DFT results

Within r2SCAN on HSE06 geometries, a magnesium–magnesium defect pair (MgSi–MgSi) in 4H-SiC (space group No. 186) (4H polytype, charge +1, spin 5/2, on the hexagonal site of Si and the quasi-cubic site of Si, about Cs symmetry, nucleus: C with 4 Si at 1.88 to 1.89 Å, 5.58 Å from the atom with the most spin, mean of 2 alike) is found to have a Voronoi spin population of the atom of 0.108 electrons.